First-principles data

| Crystal | Symmetry | Theory | Lattice parameter a [Å] | Unit-cell edge length b [Å] | Lattice parameter c [Å] |
|---|---|---|---|---|---|
| Hf1 Si1 W1 | Pnma | DFT (r2SCAN) | 6.898 | 3.504 | 8.151 |